Relaxed structures from a DFT study of a regular Si-O bond near the interface of orthorhombic Hf0.5Zr0.5O2(100) on amorphous SiO2

They can include metastable forms and reference structures, such as a clean host or a free molecule. Learned potentials proposed many of the starting structures, and made any amorphous part.

A reaction's end (ClHHf25O174Si37Zr25), relaxed in HSE06:
263
Lattice="11.3069 0 0 0.0483 11.343 0 0 0 25.8547" pbc="T T T"
O 9.684 7.97 0.029
O 11.197 10.24 0.063
O 6.737 1.053 0.191
O 2.877 5.989 0.175
O 9.306 1.877 0.298
O 0.344 6.771 0.33
O 4.95 7.636 0.253
O 7.264 8.836 0.272
O 4.895 4.126 0.42
O 2.447 10.911 0.388
Zr 2.404 1.821 0.971
Zr 9.109 4.112 0.968
Hf 1.089 4.963 0.972
Hf 3.553 9.284 1.075
Zr 11.287 8.579 1.217
Zr 4.641 5.829 1.317
Zr 6.827 10.679 1.298
Hf 5.904 2.772 1.379
Hf 8.22 7.384 1.415
Hf 10.454 0.59 1.451
O 4.233 1.606 1.798
O 8.783 10.737 1.764
O 10.904 3.7 1.858
O 6.584 6.194 1.886
O 1.852 8.448 1.9
O 7.679 3.316 2.445
O 5.31 10.079 2.419
O 0.922 1.08 2.471
O 2.007 3.394 2.457
O 8.88 5.6 2.599
O 9.897 7.919 2.574
O 3.192 5.575 2.669
O 4.145 7.907 2.674
O 11.019 10.219 2.703
O 6.464 1.012 2.761
O 0.696 6.142 2.944
O 5.284 4.04 3.012
O 7.479 8.684 2.97
O 3.006 10.736 3.039
O 9.784 1.619 3.115
Zr 4.582 0.499 3.628
Zr 0.247 2.838 3.63
Zr 2.413 7.317 3.63
Zr 7.05 5.108 3.666
Zr 9.258 9.685 3.736
Hf 7.941 1.804 4.033
Hf 3.42 4.069 4.031
Hf 10.297 6.29 4.029
Hf 5.642 8.583 3.975
Hf 1.248 10.871 3.995
O 3.506 1.984 4.477
O 10.341 4.237 4.533
O 5.829 6.529 4.485
O 1.251 8.788 4.516
O 8.101 11.096 4.541
O 0.506 1.273 5.037
O 5.061 10.336 5.037
O 7.294 3.552 5.068
O 2.749 5.808 5.129
O 9.567 8.085 5.065
O 1.677 3.541 5.242
O 8.469 5.816 5.23
O 3.946 8.071 5.275
O 10.713 10.367 5.283
O 6.194 1.285 5.354
O 4.685 4.259 5.719
O 0.185 6.528 5.721
O 6.966 8.819 5.673
O 2.476 11.087 5.719
O 9.172 2.022 5.76
Zr 2.301 1.791 6.294
Zr 9.102 4.074 6.307
Zr 4.567 6.337 6.293
Zr 0.069 8.622 6.281
Zr 6.849 10.88 6.298
Hf 10.357 0.625 6.62
Hf 8.113 7.421 6.598
Hf 3.642 9.673 6.621
Hf 5.85 2.873 6.673
Hf 1.355 5.129 6.666
O 6.418 6.241 7.121
O 1.914 8.569 7.144
O 4.124 1.749 7.199
O 10.937 3.983 7.178
O 8.668 10.842 7.189
O 0.817 1.13 7.6
O 9.883 7.955 7.646
O 7.618 3.433 7.724
O 3.136 5.66 7.696
O 5.396 10.235 7.66
O 8.765 5.688 7.845
O 11.023 10.215 7.837
O 1.978 3.394 7.946
O 4.262 7.979 7.874
O 6.508 1.161 7.994
O 0.748 6.276 8.342
O 7.511 8.577 8.324
O 9.765 1.762 8.421
O 5.237 3.968 8.423
O 3.06 10.827 8.372
Zr 6.936 5.218 8.917
Zr 2.492 7.43 8.887
Zr 9.214 9.735 8.894
Zr 4.732 0.639 8.969
Zr 0.169 2.881 8.954
Hf 10.199 6.421 9.185
Hf 1.213 10.82 9.153
Hf 5.696 8.71 9.291
Hf 7.926 1.925 9.357
Hf 3.419 4.038 9.355
O 5.71 6.618 9.696
O 1.206 8.771 9.664
O 10.317 4.361 9.829
O 3.533 1.972 9.998
O 8.299 11.281 9.981
O 0.63 1.215 10.107
O 9.59 8.156 10.235
O 2.727 5.825 10.257
O 5.154 10.47 10.251
O 7.3 3.705 10.411
O 8.403 5.971 10.4
O 10.71 10.378 10.373
O 3.881 8.199 10.538
O 6.191 1.456 10.643
O 1.602 3.542 10.632
O 7.013 8.974 10.942
O 11.309 6.559 11.011
O 9.165 2.217 11.136
O 4.664 4.309 11.053
O 2.276 10.856 11.115
Zr 4.472 6.408 11.45
Zr 2.169 1.554 11.515
Zr 9.039 4.282 11.492
Zr 0.107 8.665 11.45
Hf 9.975 0.418 11.671
Zr 6.728 10.973 11.691
Hf 1.224 5.267 11.842
Hf 8.198 7.56 11.845
Hf 5.903 3.052 12.117
O 6.373 6.416 12.188
O 1.8 8.251 12.291
Hf 3.35 9.493 12.287
O 10.861 3.996 12.518
O 0.267 1.491 12.608
O 8.441 11.143 12.601
O 2.99 5.829 12.824
O 9.863 8.199 12.882
O 3.45 1.032 12.978
O 8.783 5.808 12.98
O 10.944 10.341 12.954
O 6.065 1.279 13.147
O 4.596 7.759 13.139
O 5.135 10.415 13.077
O 7.471 3.804 13.215
O 1.882 3.297 13.283
Si 0.274 2.877 13.417
O 7.288 8.305 13.534
O 4.53 3.443 13.583
Si 6.08 7.284 13.643
Si 4.766 0.524 13.785
O 0.782 5.871 13.768
Si 10.301 9.29 14.02
Si 7.819 5.154 14.131
O 2.684 9.874 14.152
Si 2.256 6.132 14.302
Si 3.16 3.529 14.387
O 6.488 5.989 14.593
O 0.278 8.72 14.81
O 11.026 2.676 14.871
Si 1.837 8.962 15.148
O 2.889 4.918 15.168
O 2.517 7.462 15.188
O 9.195 9.607 15.155
O 4.732 0.681 15.412
O 2.853 2.384 15.492
O 8.7 4.995 15.475
H 4.126 7.777 15.854
O 0.355 0.302 16
Cl 5.311 8.308 16.009
Si 11.049 1.773 16.207
Si 4.087 1.838 16.377
O 9.513 7.358 16.469
O 9.499 1.579 16.614
O 5.051 3.147 16.553
Si 9.392 5.77 16.728
Si 9.229 8.948 16.651
O 1.786 9.558 16.671
O 10.786 5.018 17.072
Si 0.562 10.499 17.157
O 0.527 2.641 17.32
O 7.483 3.059 17.348
O 10.478 9.677 17.401
O 7.829 9.168 17.48
Si 6.023 3.568 17.772
O 3.658 1.396 17.882
Si 8.69 2.16 17.881
Si 11.068 3.814 18.132
O 8.597 5.565 18.102
O 6.069 5.143 18.172
O 0.889 11.313 18.519
O 8.089 0.927 18.715
O 9.724 3.094 18.717
Si 7.094 8.915 18.934
Si 7.314 5.803 19.015
O 5.543 2.729 19.064
O 5.484 9.072 19.231
O 0.651 4.327 19.349
O 7.306 7.372 19.311
Si 4.232 1.834 19.353
O 1.289 6.885 19.705
Si 8.467 0.05 20.013
O 7.812 9.946 19.952
Si 0.335 10.929 19.989
O 4.675 0.517 20.149
O 0.57 9.354 20.077
O 10.09 11.233 20.103
O 3.282 2.649 20.399
O 7.45 5.053 20.432
Si 1.161 5.422 20.387
O 3.094 8.705 20.431
Si 1.558 8.217 20.589
Si 4.697 8.791 20.641
O 2.629 5.076 20.929
O 1.005 0.407 21.16
O 5.073 4.332 21.248
O 8.016 0.871 21.302
Si 3.557 3.884 21.447
O 5.202 7.442 21.383
Si 4.678 0.162 21.733
Si 6.58 4.601 21.712
O 0.188 5.514 21.681
O 5.05 9.936 21.733
O 1.066 7.931 22.108
O 7.236 3.247 22.271
O 3.264 0.429 22.406
Si 7.247 1.653 22.447
O 5.753 1.056 22.538
Si 1.688 0.632 22.59
O 6.506 5.756 22.848
Si 0.457 6.614 22.848
Si 5.474 7.005 22.919
O 3.336 3.646 23.039
O 1.368 2.105 23.181
O 4.102 6.66 23.68
O 10.407 6.756 23.705
O 1.231 10.896 23.697
O 8.077 1.389 23.813
O 6.179 8.2 23.776
O 1.624 6.21 23.871
Si 2.481 2.831 24.153
Si 2.837 6.929 24.686
O 3.288 1.724 24.989
O 2.678 8.456 25.182
Si 7.925 1.894 25.312
Si 10.193 6.431 25.295
Si 5.883 8.663 25.277
Si 1.137 11.078 25.284
O 1.853 3.564 25.512
O 10.68 4.789 25.554
O 7.438 3.393 25.67
O 5.213 10.088 25.658
O 0.583 1.199 25.804
O 8.643 5.885 25.843

A reaction's end (ClHHf25O174Si37Zr25), relaxed in HSE06:
263
Lattice="11.3069 0 0 0.0483 11.343 0 0 0 25.8547" pbc="T T T"
O 9.687 8.006 0.036
O 11.205 10.272 0.051
O 6.749 1.072 0.176
O 2.883 6.012 0.206
O 4.948 7.652 0.233
O 9.318 1.891 0.266
O 7.265 8.85 0.251
O 4.914 4.15 0.406
O 0.329 6.79 0.355
O 2.456 10.935 0.371
Zr 9.117 4.131 0.95
Zr 2.423 1.847 0.951
Hf 1.09 4.978 0.951
Hf 3.561 9.309 1.064
Zr 11.303 8.617 1.209
Zr 4.665 5.849 1.313
Zr 6.846 10.696 1.278
Hf 10.47 0.623 1.435
Hf 5.925 2.796 1.362
Hf 8.236 7.419 1.417
O 8.802 10.765 1.749
O 4.252 1.632 1.778
O 10.912 3.715 1.841
O 6.602 6.229 1.88
O 1.862 8.48 1.902
O 7.702 3.344 2.426
O 2.027 3.433 2.435
O 5.332 10.112 2.405
O 0.945 1.112 2.455
O 8.901 5.63 2.592
O 9.921 7.95 2.574
O 6.487 1.043 2.748
O 3.243 5.612 2.687
O 4.164 7.948 2.66
O 11.039 10.256 2.692
O 0.729 6.155 2.944
O 5.314 4.063 2.997
O 7.501 8.727 2.954
O 3.028 10.767 3.022
O 9.806 1.648 3.102
Zr 4.605 0.53 3.61
Zr 0.275 2.87 3.613
Zr 2.438 7.347 3.622
Zr 7.076 5.139 3.655
Zr 9.284 9.72 3.727
Hf 7.965 1.836 4.019
Hf 3.45 4.102 4.026
Hf 10.328 6.322 4.017
Hf 5.664 8.619 3.96
Hf 1.272 10.905 3.981
O 3.533 2.014 4.462
O 10.374 4.268 4.52
O 5.859 6.567 4.468
O 1.274 8.825 4.504
O 8.13 11.132 4.531
O 0.535 1.31 5.025
O 5.09 10.373 5.025
O 7.326 3.586 5.053
O 2.777 5.844 5.126
O 9.597 8.124 5.059
O 1.709 3.574 5.235
O 8.506 5.85 5.219
O 6.227 1.319 5.346
O 3.973 8.107 5.253
O 10.74 10.408 5.275
O 9.203 2.059 5.746
O 4.721 4.295 5.698
O 0.211 6.565 5.713
O 6.998 8.856 5.657
O 2.503 11.124 5.702
Zr 2.331 1.825 6.282
Zr 9.14 4.11 6.29
Zr 4.609 6.376 6.276
Zr 0.098 8.661 6.271
Zr 6.89 10.916 6.283
Hf 10.393 0.669 6.61
Hf 8.157 7.46 6.586
Hf 3.675 9.713 6.599
Hf 5.884 2.914 6.66
Hf 1.388 5.168 6.652
O 6.471 6.268 7.087
O 1.948 8.607 7.119
O 4.155 1.793 7.186
O 10.967 4.023 7.17
O 8.705 10.895 7.184
O 0.854 1.171 7.595
O 9.927 7.993 7.645
O 5.43 10.286 7.646
O 7.658 3.473 7.706
O 3.172 5.701 7.673
O 8.816 5.73 7.845
O 4.311 8.02 7.832
O 11.057 10.262 7.83
O 2 3.441 7.946
O 6.542 1.21 7.99
O 0.786 6.309 8.338
O 7.563 8.638 8.292
O 9.804 1.813 8.416
O 5.274 4.021 8.393
O 3.094 10.867 8.356
Zr 6.997 5.242 8.888
Zr 2.528 7.479 8.857
Zr 9.26 9.781 8.884
Zr 4.761 0.692 8.958
Zr 0.195 2.942 8.956
Hf 1.248 10.881 9.146
Hf 10.256 6.45 9.196
Hf 5.744 8.78 9.242
Hf 3.441 4.098 9.331
Hf 7.968 1.967 9.35
O 5.788 6.683 9.617
O 1.236 8.817 9.639
O 10.338 4.393 9.835
O 3.556 2.031 9.973
O 8.343 11.331 9.974
O 0.661 1.285 10.105
O 2.785 5.888 10.216
O 9.662 8.197 10.229
O 5.186 10.516 10.243
O 7.357 3.746 10.391
O 8.462 6.016 10.406
O 3.932 8.26 10.45
O 10.755 10.431 10.376
O 6.223 1.497 10.624
O 1.648 3.64 10.684
O 7.077 9.021 10.899
O 4.734 4.365 10.987
O 0.051 6.572 11.066
O 2.302 10.919 11.087
O 9.205 2.265 11.159
Zr 4.557 6.465 11.305
Zr 0.174 8.707 11.442
Zr 2.197 1.644 11.501
Zr 9.079 4.327 11.511
Hf 10.027 0.464 11.684
Zr 6.779 11.017 11.675
Hf 8.281 7.618 11.816
Hf 1.294 5.356 12.013
Hf 5.914 3.088 12.085
O 6.448 6.464 12.098
O 1.886 8.256 12.227
Hf 3.404 9.559 12.211
O 0.312 1.562 12.619
O 10.89 4.077 12.603
O 8.487 11.18 12.595
O 3.18 5.797 12.727
O 3.513 1.121 12.917
O 9.938 8.221 12.88
O 8.786 5.87 13.012
O 4.646 7.829 13.038
O 10.986 10.378 12.964
O 5.172 10.469 13.041
O 6.116 1.322 13.135
O 7.441 3.885 13.179
O 1.909 3.403 13.308
H 3.239 6.521 13.372
Si 0.313 2.926 13.466
Si 6.119 7.336 13.493
O 7.301 8.382 13.485
O 4.569 3.498 13.558
Si 4.799 0.578 13.75
O 0.919 5.872 13.989
Si 10.384 9.299 14.032
Si 7.751 5.228 14.108
O 2.73 10.005 14.05
Si 3.214 3.633 14.379
O 6.431 6.118 14.545
O 0.396 8.748 14.775
O 11.099 2.664 14.924
O 2.709 7.586 14.982
Si 1.974 9.037 15.07
O 3.041 4.989 15.217
Si 1.931 6.171 15.199
O 9.265 9.532 15.177
O 4.737 0.718 15.376
O 2.874 2.448 15.447
O 8.518 4.992 15.495
O 0.307 0.259 16.027
Si 11.029 1.737 16.246
Si 4.085 1.873 16.341
O 5.056 3.172 16.539
O 9.533 7.251 16.468
O 9.458 1.576 16.597
O 1.899 9.621 16.599
Si 9.289 5.675 16.746
Si 9.283 8.848 16.666
O 10.545 4.702 17.013
Cl 1.385 6.414 17.12
Si 0.613 10.435 17.146
O 0.483 2.526 17.437
O 7.468 3.069 17.359
O 10.565 9.545 17.398
O 7.873 9.074 17.496
O 3.644 1.413 17.838
Si 6.008 3.58 17.775
Si 8.619 2.092 17.874
Si 10.945 3.681 18.206
O 6.05 5.15 18.195
O 8.572 5.564 18.169
O 0.945 11.196 18.536
O 7.965 0.842 18.645
O 9.639 2.93 18.823
Si 7.088 8.878 18.938
O 5.519 2.729 19.054
Si 7.283 5.79 19.07
O 5.461 9.026 19.184
Si 4.209 1.828 19.318
O 0.463 4.337 19.397
O 7.284 7.354 19.387
O 1.135 6.882 19.805
Si 8.417 0.036 19.969
O 7.772 9.925 19.963
Si 0.294 10.919 19.989
O 10.047 11.246 19.968
O 4.655 0.505 20.103
O 0.495 9.357 20.233
O 3.254 2.633 20.367
Si 1.052 5.396 20.431
O 3.044 8.653 20.374
O 7.423 5.022 20.472
Si 4.65 8.751 20.588
Si 1.511 8.206 20.651
O 2.548 5.039 20.876
O 0.908 0.457 21.154
O 5.017 4.361 21.206
O 8.011 0.893 21.255
Si 3.51 3.88 21.404
O 5.158 7.421 21.364
Si 4.638 0.136 21.683
Si 6.514 4.585 21.727
O 4.975 9.905 21.677
O 0.154 5.472 21.775
O 1.123 7.897 22.193
O 3.22 0.44 22.336
O 7.131 3.216 22.29
Si 7.215 1.621 22.424
O 5.741 0.976 22.508
Si 1.649 0.656 22.56
O 6.442 5.74 22.861
Si 0.457 6.595 22.907
Si 5.434 7.01 22.908
O 3.317 3.654 23.003
O 1.349 2.125 23.167
O 4.059 6.683 23.673
O 10.397 6.801 23.727
O 1.224 10.918 23.681
O 8.062 1.378 23.786
O 6.155 8.207 23.752
O 1.601 6.169 23.946
Si 2.473 2.845 24.129
Si 2.821 6.939 24.708
O 3.289 1.74 24.958
O 2.652 8.469 25.191
Si 7.934 1.905 25.282
Si 10.187 6.462 25.308
Si 5.882 8.677 25.257
Si 1.147 11.106 25.267
O 1.863 3.583 25.493
O 10.68 4.813 25.539
O 7.453 3.408 25.644
O 5.215 10.102 25.641
O 0.597 1.228 25.79
O 8.644 5.913 25.845
